{"formula": "GaN(0001) with three OH and one H2O per four outermost Ga atoms, one on each", "case": "Si atom (in Cl5Si2; bonded to 2 Cl and Si, and to O of the surface) of the adsorbed product of the step O-H* + Si2Cl6 → O-Si(SiCl3)Cl2* + HCl (SiCl3 = trichlorosilyl), coverage 0.95 per nm²", "xc": "PBEsol ΔSCF on r2SCAN+rVV10 geometries", "remark": "its lab check passed, but had no case like this; the slab has an unscreened polarization field; the surface is metastable, as it has a lower form; the slab's own field lowers the top's lines by roughly 0.2 eV against the substrate's; the product may have lower forms", "Si 2p3/2 BE (vs. E_vac of the adsorbate-free surface, one-point calibration to experiment) [eV]": 107.00}